Computed values

When PbSb2O6-type CaSb2O6 (P-31m) is calculated with LDA, the electron effective mass m* is 0.37 m_e.
We ran PET-OMAD-S (machine-learned potential) on HgZnS2 (P3m1) (remark: without LO-TO splitting) and found that its highest phonon wavenumber at q = 0 (without LO–TO splitting) is 324 cm⁻¹.
When defect chalcopyrite CdGa2Te4 is calculated with PBEsol, the computed lowest direct band-gap energy E_dir is 1.105 eV.
We ran PBEsol on WSiC2 (P63mc) and found that its D(E) averaged from about 0.2 eV below to about 0.2 eV above EF is 0.362 states/eV per atom, its isotropic shear modulus μ (Hill approximation) is 115.1 GPa, its VRH Young's modulus is 296.8 GPa, its C11 is 412.9 GPa, its C12 is 153.4 GPa and its C13 is 125.3 GPa.